Simulation summary

Calculations on Sr<sub>3</sub>Fe<sub>8</sub>B<sub>6</sub> [Fmmm, #69] with GGA-PBE yield a volume of 12 Å³/atom.
Experiment gives CoB (Pnma) a band gap of 0 eV (a metal, no gap). Calculations on CoB [Pnma, #62] with GGA-PBEsol yield a calculated band gap of 0.0 eV.